DFT results

Within r2SCAN+rVV10, the etch step (*Si)SiH3 → *SiH + SiH2(g) (SiH2 leaving; once the site has reacted with 2 H2) on (2×1)-reconstructed Si0.5Ge0.5(100) surface with each dimer atom terminated by one hydrogen atom (Si centre, initial d(Si–H) = 1.48, 1.49, 1.49 Å, d(Si–Si) = 2.35 Å, breaking the bonds initially 1.48 and 2.35 Å long, 1.22 nm² cell) (remark: this method missed its lab check on barriers; a lower path may exist; may include the relief of strain in an etched pit; no saddle was found; one random arrangement of the alloy) is found to have an energy barrier of 2.84 eV.

Hf on Si's site next to Sn on Si's site in α-quartz SiO2 (P3221) (charge -1, spin 1/2, about C1 symmetry, nucleus: O with 1 Si at 1.59 Å and 1 Sn at 2.06 Å, 2.06 Å from the atom with the most spin) was studied in PBEsol on HSE06 geometries (remark: a lower, rearranged state exists), where its isotropic hyperfine parameter a for ¹⁷O equals -87.6 MHz, its anisotropic ¹⁷O hyperfine coupling constant b (A∥ = a + 2b) equals -27.6 MHz, its CQ(¹⁷O) equals 3.92 MHz and its Voronoi spin population of the atom equals 0.175 electrons.

Within r2SCAN+rVV10, the band of the symmetric Hf-O stretch of OH bonded to two Hf (mixed with the Hf-O stretch of OH bonded to Hf; one mode per cell) at the reacting site before the step O-H* + MoO2Cl2 → O-MoO2Cl* + HCl on amorphous HfO2 with 6.7 OH/nm² (in-plane cell area of 1.2 nm²) (remark: one small patch, and a learned potential made the glass) is found to have an average bond length for the stretching mode of 2.113 Å and a Cartesian interatomic force constant along the bond of 8.0 eV/Å².

An O atom (neighbours Ga at 1.81 Å (which has 4 O), Zn at 2.01 Å (3 O), In at 2.43 Å (6 O), In at 2.51 Å (6 O); 3.15 Å from the defect) at an O vacancy (charge 0; the missing O was bonded to 3 In and 1 Zn; nearest metals In at 1.7 Å, Zn at 1.8 Å, In at 2.1 Å, In at 2.6 Å and Zn at 3.5 Å) in amorphous In-Ga-Zn oxide (In:Ga:Zn = 2:1:2) (1 eV broadening, energy scale calibrated to ZnO's measured peak) was studied in r2SCAN with half a core hole (remark: not checked against measurements; a learned potential made the glass), where its O K-edge XAS peak cross-section (1st of 2 peaks) equals 1.17 Mb and its maximum cross-section σ_max of O K-edge absorption peak 2 of 2 equals 0.88 Mb.

SiH3N(CH3)2 on N(CH3)2-covered, Si-terminated Mo3Si(110) (N(CH3)2 coverage 3.7 nm⁻²) (in-plane cell area 1.35 nm²) was studied in RPBE//rev-vdW-DF2 (remark: the same calculation in rev-vdW-DF2 missed its lab check on clean surfaces; the layer rearranges into a higher form than its reference, and a lower one may exist; the search may have missed a lower arrangement of the layer), where its energy of adsorption (negative = exothermic) equals -0.19 eV and its ΔΔE_ads vs. clean surface (positive = weaker binding) equals 0.91 eV.

Within r2SCAN + transition-state theory with a kT/h prefactor, a Ge dangling bond (backed by two Si and one Ge) near the interface of SiO2 on relaxed Si0.5Ge0.5(001) (1.4 Å into the Si0.5Ge0.5 from interface 1, total charge +1, reaction: Ge-H + H on an anion → bare Ge + H2) (remark: one path at one site in one model; the same calculation in HSE06 missed its lab check) is found to have a log10 k_−1 (k_−1 in s⁻¹, reverse step, ZPE-corrected) at 125 °C of 8.0 and a log10 k_−1 (k_−1 in s⁻¹, reverse step, ZPE-corrected) at 400 °C of 10.3.

Within LAK on r2SCAN geometries, a Ga atom (bonded to 4 O; 3.71 Å from the defect) at an O vacancy holding one H (charge -1; as H on metal; the missing O was bonded to 2 Ga and 1 Zn; nearest metals Ga at 1.2 Å, Ga at 1.8 Å, Zn at 2.1 Å, Ga at 3.4 Å and Ga at 3.7 Å) in amorphous Ga-Zn oxide (Ga:Zn = 1:1) (remark: such values missed their lab check; a learned potential made the glass; metals trap two of the electrons) is found to have a C_Q (e²qQ/h) of ⁷¹Ga of 15.4 MHz.

Within PBE0-D3(BJ)//ωB97X-D3(BJ), the gas-phase ion-pair formation e⁻ + NbCl5(OMe2) → NbCl5⁻ + Me2O⁺ + e⁻ (remark: not checked against measurements) is found to have a thermochemical threshold at 0 K of 7.12 eV.